monoclinic As2Se3, Ba-on-As substitution (Ba_As), 4e Wyckoff site, 3 Se neighbours, mean distance 2.42 Å / DD-RSH-CAM / distance from the Ba atom to its nearest neighbour, Se (charge +1): 3.17 Å / displacement of the Ba atom from the lattice site (charge +1): 1.05 Å / distance from the Ba atom to its nearest neighbour, Se (charge -1): 3.10 Å / displacement of the Ba atom from the lattice site (charge -1): 0.83 Å